At the AM05 level, Ta4Co7Cu [#12] (-1% biaxial strain in the (100) plane) shows a volume of 12.1 Å³ per atom. At the MACE-MPA-0 (machine-learned potential) level, Bi2RuFeO6 [#12] shows a shear modulus (Hill average) of 36.64 GPa and a Young's modulus (Hill average) of 98.57 GPa. At the RPBE level, titanium(III) nitride [#194] (on the lattice of ZrN) (remark: doubtful) shows a mean Fermi velocity of 2.844 10⁵ m/s. According to GGA-PBE, In2GeSiO7 [#8] (-1.5% biaxial strain in the (001) plane) has an electron effective mass of 0.29 electron masses. According to rigid-ion Morse (force field), CaTiSiO5 [C2/c] (+1.5% biaxial strain in the (100) plane) has an energy relative to the unstrained cell of 5.125 meV/atom and a mean in-plane stress, positive in tension of 4.544 GPa. According to GGA-PBEsol, Ca4CCl4 [#139] has a theoretical band gap of 0.71 eV. According to SCAN, Sr2PbZrO6 [#225] (at 2.5 GPa) has a hole mass (harmonic mean over directions) of 1.282 m_e. At the SevenNet-0 (machine-learned potential) level, NiGaAs [F-43m] shows a lowest optical phonon at the zone centre (negative if imaginary) of 83.78 cm⁻¹.